Computed values

WC run on MoAuAl [I4mm], on the lattice of NbAuAl finished: density of states within about 0.2 eV of the Fermi level = 0.949 states/eV per atom, mean Fermi velocity = 2.944 10⁵ m/s
BEEF-vdW run on Ge3MoSiW [Cm] finished: density of states within about 0.2 eV of the Fermi level = 0.186 states/eV per atom